At the r2SCAN+rVV10 level, one Kr atom in densified amorphous SiO2 (at one cell's bottleneck, in a ring of 9 Si and 9 O atoms, centred 2.16 Å from the nearest atom of the undisturbed glass, closest contact Kr to O 2.62 Å, at the transition state) (remark: the glass is a bond-switching model) shows a Bader charge of Kr of 0.03 e, a largest displacement of an atom of the glass of 0.56 Å and a strain energy of the glass of 1.31 eV.